r2SCAN meta-GGA predicts that an O atom (neighbours In at 2.10 Å (which has 4 O), In at 2.12 Å (5 O), In at 2.16 Å (5 O); 2.36 Å from the defect) at interstitial H (charge 0; as H on metal; nearest metals In at 2.3 Å, Ga at 3.1 Å, In at 3.1 Å, Zn at 3.2 Å and In at 3.2 Å) in low-density amorphous InGaZnO4 (5.24 g/cm³) (remark: a learned potential made the glass; this form is never the stable one in HSE06) has a one-third of the trace of the ¹⁷O hyperfine tensor of -25.4 MHz, a principal value of A(¹⁷O) with the smallest magnitude of -13.3 MHz, an intermediate-magnitude principal component of the oxygen-17 hyperfine interaction of -13.5 MHz and a largest-magnitude principal value of the ¹⁷O hyperfine tensor of -49.5 MHz.